crystal; case; theory; remark; result
gas-phase dissociation IrCp(CO)(PH3)⁺ → Ir(CO)(PH3) + Cp⁺; -; ωB97M-V//ωB97X-D3(BJ); not checked against measurements; reaction energy for dissociation at 0 K 5.50 eV
low-cristobalite SiO2(101) with 4.9 F per nm²; "etch step (*O)2SiF2 + HF(g) + H2O(g) → (*O)SiF3 + *OH + H2O(g) (HF breaking the Si-O back bond, with H2O as the proton's relay; once the site has reacted with 1 HF), 1.63 nm² cell"; ωB97M-V//r²SCAN+rVV10 with a CCSD(T) cluster correction; r2SCAN+rVV10 missed its lab check on barriers; "forward activation barrier starting from the adsorbed reactant 0.85 eV; energy of the transition state relative to the isolated reactants 0.07 eV; ETS − E_products(ads) 0.72 eV"